Relaxed structures from a DFT study of the aqueous cleavage of the Si-O bond of SiF3-OSi(OH)F2 (a cluster model of SiO2) by HF2⁻; 3 further explicit waters

They can include metastable forms and fragments. Learned potentials proposed many of the starting structures.

An intermediate (7 F, 8 H, 5 O and 2 Si atoms, charge -1, singlet), relaxed in B3LYP-D4 in a continuum of water:
22
pbc="F F F"
O 1.156 1.77 -1.502
Si 1.805 0.448 -0.885
F 3.044 0.002 -1.791
F 2.5 0.778 0.529
O 0.802 -0.772 -0.619
Si -0.335 -1.665 -1.439
F -0.035 -3.214 -1.839
F -1.783 -0.988 -1.792
F 0.252 -1.16 -2.937
F -2.022 1.664 1.203
F -0.984 -2.202 0.04
O -1.225 -0.405 2.08
O 1.25 0.012 3.055
O -1.44 1.96 -1.42
H 0.148 1.879 -1.487
H -1.146 -1.071 1.364
H -1.687 1.878 -0.47
H -0.304 -0.282 2.442
H 1.653 -0.792 3.419
H 1.814 0.253 2.3
H -1.662 0.751 1.58
H -1.8 1.157 -1.832

An intermediate (7 F, 8 H, 5 O and 2 Si atoms, charge -1, singlet), relaxed in B3LYP-D4 in a continuum of water:
22
pbc="F F F"
O -2.284 0.609 -1.347
Si -2.425 0.153 0.178
F -3.167 1.294 1.023
F -3.43 -1.089 0.267
O -1.024 -0.214 0.853
Si -0.19 -0.526 2.239
F 0.318 0.739 3.122
F -1.561 -0.678 3.182
F 0.246 -2.053 2.58
F 1.158 -1.544 -2.43
F 1.834 -2.194 -0.338
O 1.51 1.794 -0.036
O 0.159 0.898 -2.257
O 1.391 -0.395 1.331
H -1.368 0.741 -1.743
H 2.405 2.078 -0.276
H 1.069 1.553 -0.888
H 1.479 -1.86 -1.442
H 0.54 -0.006 -2.402
H 0.255 1.371 -3.098
H 1.583 -1.146 0.666
H 1.501 0.478 0.816
